Calculated properties

PBEsol gives a C_N center (site 3 of 4) in HfTi5N6 in P4/mmm (1-in-24 replacement) (remark: doubtful) a substitution energy of 1.70 eV.

PBEsol gives Cd substituting for Na in Na in Im-3m (1 in 32) a substitution energy of 0.07 eV.

PBEsol predicts that a H_O center in rutile-type ruthenium dioxide (1-in-16 replacement) has a substitution energy of 2.53 eV.

HSE06 predicts that a Ru_Sc center in wolframite-type scandium tantalate (1-in-4 replacement) has a substitution energy of 7.65 eV.